Computed values

PBEsol predicts that CuIn2PS2 [I-4m2] (external pressure of 4.5 GPa) has a unit-cell edge length a of 3.948 Å, a unit-cell edge length c of 16.24 Å, a volumetric mass density of 5.094 g cm⁻³, a mean nearest-neighbour (NN) spacing of 2.363 Å, a shortest In–X distance (X in the first shell) of 2.463 Å and a largest In–ligand distance in the first coordination shell of 2.472 Å. PBEsol predicts that CoCu2 [Fm-3m] has a unit-cell edge length a of 5.434 Å, a volumetric mass density of 7.702 g cm⁻³ and a mean nearest-neighbour (NN) spacing of 2.353 Å. r2SCAN predicts that Mg2Cu [Fddd] (ε_[010] = +2%, uniaxial) has a unit-cell edge length a of 5.171 Å, a lattice constant b of 9.128 Å, a unit-cell edge length c of 18.18 Å, a volumetric mass density of 3.473 g cm⁻³, a mean nearest-neighbour (NN) spacing of 2.675 Å and a shortest Mg–X distance (X in the first shell) of 2.700 Å. Experiment gives Mg2Cu (oF48, Fddd) a = 9.07 Å (on the paper's own axes). PBE gives Be2Ti3FeC [Fd-3m] a unit-cell edge length a of 10.95 Å. PBE gives BaCaHf2O6 [P4/mmm] (external pressure of 3 GPa) a unit-cell edge length a of 5.839 Å, a unit-cell edge length c of 4.123 Å, a volumetric mass density of 7.447 g cm⁻³ and a mean nearest-neighbour (NN) spacing of 2.231 Å. PBE predicts that Fe7Co [C2/m] has a unit-cell edge length a of 4.917 Å, a lattice constant b of 16.09 Å, a unit-cell edge length c of 2.462 Å, a volumetric mass density of 8.137 g cm⁻³, a mean nearest-neighbour (NN) spacing of 2.454 Å and a β (conventional cell) of 109.5 °. LDA predicts that CuAu-I AlGaAs2 has a unit-cell edge length a of 3.971 Å, a unit-cell edge length c of 5.608 Å, a volumetric mass density of 4.629 g cm⁻³, a mean nearest-neighbour (NN) spacing of 2.431 Å, a shortest As–X distance (X in the first shell) of 2.430 Å and a largest As–ligand distance in the first coordination shell of 2.431 Å. PBE gives TiMn4Al8 [I4/mmm] a unit-cell edge length a of 8.627 Å, a unit-cell edge length c of 4.877 Å, a volumetric mass density of 4.424 g cm⁻³, a mean nearest-neighbour (NN) spacing of 2.537 Å, a shortest Mn–X distance (X in the first shell) of 2.439 Å and a largest Mn–ligand distance in the first coordination shell of 2.584 Å. PBE predicts that Dy2CoP2 [P-3m1] has a unit-cell edge length a of 3.898 Å and a unit-cell edge length c of 14.50 Å. PBEsol gives NaAgCl2 [P4/mmm] a unit-cell edge length a of 3.893 Å, a unit-cell edge length c of 5.489 Å, a volumetric mass density of 4.026 g cm⁻³ and a mean nearest-neighbour (NN) spacing of 2.745 Å. PBEsol predicts that PbSiGe2 [P3m1] (biaxial ε∥ = -1%, (11-20) plane) has a unit-cell edge length a of 4.135 Å, a unit-cell edge length c of 13.73 Å, a volumetric mass density of 6.156 g cm⁻³, a mean nearest-neighbour (NN) spacing of 2.489 Å, a shortest Pb–X distance (X in the first shell) of 2.605 Å and a largest Pb–ligand distance in the first coordination shell of 2.711 Å. PBE gives YFe4Si2 [Pmn2_1] a unit-cell edge length a of 3.751 Å, a lattice constant b of 7.164 Å and a unit-cell edge length c of 7.055 Å.